Simulation summary

According to LAK, ReBiO4 (No. 63) (r2SCAN-relaxed structure, a < c < b) has a ρλ along the a axis at constant λ of 13.7 ×10⁻¹⁶ Ω m², a resistivity–mean free path product for transport along b, constant-λ approximation of 813 ×10⁻¹⁶ Ω m², a ρ₀λ product along c (constant mean free path approximation) of 19.0 ×10⁻¹⁶ Ω m² and a resistivity times electron mean free path (same λ for all states, from the directional mean of the conductivity) of 23.7 ×10⁻¹⁶ Ω m². According to r²SCAN, Ag4Sc (No. 87) (DFT-r2SCAN optimised crystal structure) has a ρλ along the a axis at constant λ of 16.6 ×10⁻¹⁶ Ω m², a ρ₀λ product along c (constant mean free path approximation) of 15.4 ×10⁻¹⁶ Ω m² and a resistivity times electron mean free path (same λ for all states, from the directional mean of the conductivity) of 16.2 ×10⁻¹⁶ Ω m². At the HSE level, Mg3Au (P63cm) (r2SCAN structure) shows a ρλ along the a axis at constant λ of 14.4 ×10⁻¹⁶ Ω m², a ρ₀λ product along c (constant mean free path approximation) of 20.2 ×10⁻¹⁶ Ω m² and a resistivity times electron mean free path (same λ for all states, from the directional mean of the conductivity) of 15.9 ×10⁻¹⁶ Ω m². At the r²SCAN level, B11 AgZr (DFT-r2SCAN optimised crystal structure) shows a ρλ along the a axis at constant λ of 12.2 ×10⁻¹⁶ Ω m², a ρ₀λ product along c (constant mean free path approximation) of 16.5 ×10⁻¹⁶ Ω m² and a resistivity times electron mean free path (same λ for all states, from the directional mean of the conductivity) of 13.3 ×10⁻¹⁶ Ω m². According to LAK, HfCu2P2 (P-3m1) (r2SCAN structure) has a ρλ along the a axis at constant λ of 60.6 ×10⁻¹⁶ Ω m², a ρ₀λ product along c (constant mean free path approximation) of 41.0 ×10⁻¹⁶ Ω m² and a resistivity times electron mean free path (same λ for all states, from the directional mean of the conductivity) of 52.2 ×10⁻¹⁶ Ω m². According to GGA-PBEsol, Pt2Al (Pmma) (r2SCAN structure, axes b < c < a) has a ρλ along the a axis at constant λ of 52.8 ×10⁻¹⁶ Ω m², a resistivity–mean free path product for transport along b, constant-λ approximation of 42.4 ×10⁻¹⁶ Ω m², a ρ₀λ product along c (constant mean free path approximation) of 75.7 ×10⁻¹⁶ Ω m² and a resistivity times electron mean free path (same λ for all states, from the directional mean of the conductivity) of 53.8 ×10⁻¹⁶ Ω m². According to r2SCAN+SOC, LaIrGe3 (I4mm) (r2SCAN structure) has a ρλ along the a axis at constant λ of 26.5 ×10⁻¹⁶ Ω m², a ρ₀λ product along c (constant mean free path approximation) of 18.4 ×10⁻¹⁶ Ω m² and a resistivity times electron mean free path (same λ for all states, from the directional mean of the conductivity) of 23.1 ×10⁻¹⁶ Ω m². According to LAK, CdRuLa4 (No. 216) (DFT-r2SCAN optimised crystal structure) has a ρ₀ × λ, isotropic constant electron mean free path of 37.5 ×10⁻¹⁶ Ω m².